Simulation summary

Crystal & System & Method & Remark & Binding energy E_b of the tantalum 4f7/2 level with respect to the Fermi energy after calibration to one experimental line [eV] \\
\hline
bare cubic TaN(100), distorted & surface Ta atom (bonded to 5 N, and to O of the adsorbate; 0.7 Å below the adsorbate-free surface's top heavy atom; one of 2 alike) beside intact adsorbed hexafluoroacetylacetone (enol), coverage 0.65 per nm² & r2SCAN ΔSCF on r2SCAN+rVV10 geometries & its lab check passed, but had no case like this; the thin slab distorts; the surface is metastable, as it has a lower form; the slab is probably too thin, so it may be 0.4 eV off; its calibration, in a metal, may not carry over & 24.08 \\